crystal & symmetry & case & method & remark & defect formation energy [eV] \\
\hline
Y2ScAlN4 & R3m & neutral N vacancy (next to 6 Y), 32-atom cell, from the pure elements & PBEsol & - & 3.8 \\
PtNiSi & I4̄m2, #119 & neutral nickel-site vacancy, 24-atom supercell, elemental reference states & PET-OMat-S (machine-learned potential) & - & 1.1 \\
GaB₄P₅ & Cm, #8 & neutral phosphorus-site vacancy (site 1 of 5), 30-atom supercell, elemental reference states & PBE+D3(BJ) & doubtful: it includes the strain energy of another functional's geometry & 5.5 \\
HfSiSe & Pmmn, #59 & neutral native selenium interstitial, -1% biaxial (100) strain, 24-atom supercell, elemental reference states & PBEsol & doubtful & 5.5 \\
Ga2Al3PSb4 & Cm & neutral Sb vacancy (next to 1 Al and 3 Ga), 30-atom cell, from the pure elements & PBEsol & - & 2.7 \\
W₄GeSi₇ & Amm2, #38 & neutral hydrogen interstitial defect, 36-atom supercell, elemental reference states & r²SCAN & - & 1.6 \\
galena (PbS) & Fm-3m & neutral S-on-Pb antisite, 32-atom cell, S-rich & PBE & doubtful: it includes the strain energy of another functional's geometry & 1.8 \\
MgZn₂O₃ & Cm, #8 & neutral zinc-site vacancy (site 2 of 4), 36-atom supercell, elemental reference states & MACE-MPA-0+D3(BJ) (machine-learned potential) & - & 4.4 \\